Calculated properties

crystal & space group & case & theory & result \\
\hline
B6As5Sb & Pm & neutral B vacancy (site 5 of 6), supercell of 48 atoms & r²SCAN & mean outward shift of the defect site's first shell of neighbours -0.074 Å; largest shift of a host atom 0.337 Å \\
La3Mn2Sb3O14 & R-3m & In substituting for Mn (8-fold site), 1 in 4 & r²SCAN & lattice constant a 7.584 Å; lattice constant c 17.91 Å; mean distance from the doped site to its 2 nearest neighbours 2.139 Å; change in volume per atom 1.251 % \\